Q: What does r2SCAN + T-matrix and Boltzmann transport give for a Fe-for-Ge substitution (FeGe) in zinc-blende Ge<sub>0.5</sub>Si<sub>0.5</sub> (modeled as ordered, uncharged defects at 1E20/cm³) (remark: this method missed its lab check; the real, disordered material conducts heat much less well)?
A: The average rate of phonon scattering by defects at 0.5 THz is 0.011 ns⁻¹, the average rate of phonon scattering by defects at 1 THz is 0.18 ns⁻¹, the average rate of phonon scattering by defects at 1.5 THz is 0.90 ns⁻¹, the average rate of phonon scattering by defects at 2 THz is 3.1 ns⁻¹, the average rate of phonon scattering by defects at 3 THz is 19 ns⁻¹ and the average rate of phonon scattering by defects at 4 THz is 26 ns⁻¹.

Task: estimate the r2SCAN+rVV10 result for Co(CO)3(NO) adsorbed on bare Cu(111) surface (0.88 nm² of surface per supercell).
Answer: adsorption energy for molecular (undissociated) adsorption, negative if favourable -1.11 eV

Task: estimate the RPBE//rev-vdW-DF2 result for Cl transfer from Al(CH<sub>3</sub>CH(CH<sub>2</sub>)CH<sub>3</sub>)2Cl* to the Al/Rh-terminated RhAl(110) surface to give Al(CH<sub>3</sub>CH(CH<sub>2</sub>)CH<sub>3</sub>)2* and Cl* (remark: an adsorbate has partly split).
Answer: E<sub>a</sub> from the adsorbed reactant 0.09 eV

Q: What does optB88-vdW//rev-vdW-DF2 give for the reaction 21/4 RhSi(s) + RhF6(g) → 5/4 Rh5Si3(s) + 3/2 SiF4(g) (remark: this method missed its lab check, putting depositions too far uphill)?
A: The E<sub>elec</sub>(products) − E<sub>elec</sub>(reactants) is -13.75 eV, the Gibbs free energy of reaction at 200 °C and 1 bar partial pressure of each gas is -14.18 eV, the Gibbs free energy of reaction at 300 °C and 1 bar partial pressure of each gas is -14.28 eV and the Gibbs free energy of reaction at 400 °C and 1 bar partial pressure of each gas is -14.37 eV.

Task: estimate the HSE06 on r2SCAN geometries result for an O atom (bonded to 3 Ga; 3.08 Å from the defect) (the 3rd highest in coupling of 3 such) at an O vacancy (charge 0; the missing O was bonded to 3 Ga; nearest metals Ga at 1.3 Å, Ga at 1.8 Å, Ga at 1.9 Å, Ga at 3.2 Å and Ga at 3.4 Å) in Ga<sub>2</sub>O<sub>3</sub> in the amorphous phase (remark: such values missed their lab check; a learned potential made the glass; includes a lasting rearrangement of the glass).
Answer: electric quadrupole coupling constant C_Q of the O-17 nucleus 5.37 MHz

Task: estimate the PBE0-D3(BJ)/SMD//B3LYP-D4 result for the [Ga(OH)<sub>3</sub>-OSi(OH)<sub>3</sub>]⁻ + OH⁻ reaction (Ga–O bond cleavage, aqueous, cluster model of Ga silicate) (3 additional explicit water molecules, 1 M etchant, hydrolysis) (remark: this method missed its lab check; continuum solvation is poor at so high a charge; includes the metal's uptake of water; the metal may hold too few waters; forms with a further bridge, which can be much lower, were left out).
Answer: G(reactant complex) − G(separated reactants) at 25 °C -5.0 kJ mol⁻¹, G(TS) − ΣG(isolated reactants) for Ga–O bond cleavage at 25 °C 36.0 kJ mol⁻¹ and ΔG(separated reactants → product complex) at 25 °C 10.8 kJ mol⁻¹

Task: estimate the r2SCAN-D4/SMD//B3LYP-D4 result for OH⁻-induced splitting of Si(GeH<sub>3</sub>)<sub>2</sub>(OH)-GeH<sub>3</sub> (SiGe model cluster) at its Si–Ge bond under aqueous conditions (3 extra explicit H2O, [etchant] = 1 M, associative pathway) (remark: this method missed its lab check).
Answer: G(reactant complex) − G(separated reactants) at 25 °C -21.0 kJ mol⁻¹, G(TS1) − G(separated reactants) for Si–O formation at 25 °C 38.2 kJ mol⁻¹, Gibbs energy change from the separated reactants to the first intermediate (adduct) at 25 °C 7.8 kJ mol⁻¹, G(TS2) − G(separated reactants) for the Si–Ge bond-breaking step at 25 °C 17.6 kJ mol⁻¹, second-intermediate free energy referenced to the free reactants (bond broken, entering group bonded to the centre, 25 °C) -19.4 kJ mol⁻¹ and TS3 free energy referenced to the free reactants (H transfer, 25 °C) -17.9 kJ mol⁻¹

Task: estimate the r2SCAN+rVV10 result for a free-standing (100) slab of nonpolar orthorhombic (Pbcn) HfO<sub>2</sub> with 6 cation layers (clean surfaces, biaxial strain ε = -3%, indices of the 4.9 × 5.7 × 5.2 Å bulk cell) (remark: not checked against measurements).
Answer: bulk stress σ<sub>xx</sub> at the same strain (x along the 5.05 Å in-plane cell edge, tension positive) -6.23 GPa, in-plane normal stress of the equally strained bulk transverse to the 5.05 Å lattice vector (positive in tension) -2.97 GPa and magnitude of σ<sub>xy</sub> in the identically strained bulk (x along the 5.05 Å cell edge, y in-plane) 0.00 GPa